DFT results

Task: estimate the r2SCAN result for In$_2$CuGeO$_6$ in P$\bar{6}$m2, hexagonal (+2.4% isotropic strain within the (0001) plane).
Answer: a 3.519 angstrom, lattice constant c 11.14 angstrom, density 6.419 g cm⁻³, average nearest-neighbor distance ⟨d$_{NN}$⟩ 1.945 angstrom, min. O–1NN distance 1.780 angstrom and maximum first-shell bond length around oxygen 2.122 angstrom